{"formula": "CH3CH2I* → C2H5* + I* on Rh(111) already carrying 3.0 × 10¹⁴ CH2CHCH2/cm²", "case": "surface cell area 1.01 nm²", "xc": "harmonic transition-state theory on rev-vdW-DF2", "remark": "this method missed its lab check on clean surfaces' barriers", "log10 of the forward rate coefficient in s⁻¹ at 200 °C": 7.6, "log10 of the forward rate coefficient in s⁻¹ at 300 °C": 8.4, "log10 of the forward rate coefficient in s⁻¹ at 400 °C": 8.9, "log10 of the site-normalized backward rate constant in s⁻¹ at unit coverages, 300 °C": -3.1}
{"formula": "H-transfer step from adsorbed Ir(CH2CHCH2) to the Ir(100) surface, Ir(CH2CHCH2)* → Ir(CH2CHCH)* + H*", "xc": "harmonic transition-state theory on RPBE//rev-vdW-DF2", "log10 of the forward rate coefficient in s⁻¹ at 200 °C": 10.5, "log10 of the forward rate coefficient in s⁻¹ at 300 °C": 10.9, "log10 of the forward rate coefficient in s⁻¹ at 400 °C": 11.3, "log10 of the site-normalized backward rate constant in s⁻¹ at unit coverages, 300 °C": 7.9}
{"formula": "the reaction MoCp2Cl2* → Mo(cyclo[CCHCHCHCH])CpCl2* + H* on Mo(110) precovered with 3.4 C2H5 per nm²", "case": "1.75 nm² cell", "xc": "harmonic transition-state theory on r2SCAN+rVV10//rev-vdW-DF2", "remark": "the same calculation in rev-vdW-DF2 missed its lab check on clean surfaces' barriers; an adsorbed state may be short-lived; it may split as it lands; may be too fast, as any rise to the separated fragments isn't counted; further bonds break past the saddle", "log10 of the forward rate coefficient in s⁻¹ at 200 °C": 11.6, "log10 of the forward rate coefficient in s⁻¹ at 300 °C": 11.8, "log10 of the forward rate coefficient in s⁻¹ at 400 °C": 11.9}